DFT results

RbAu4In2 (I4/mcm) by DFT (PBE) -> net magnetization 0.00 μB/atom
KAgFe2O4 (P-3m1) by r2SCAN+U -> net magnetization 0.00 μB/atom
CsBaBr3 (R3c) by HSEsol -> net magnetization 0.00 μB/atom
Zr5FeSn2 (I4/mcm) by DFT (r2SCAN) -> net magnetization 0.15 μB/atom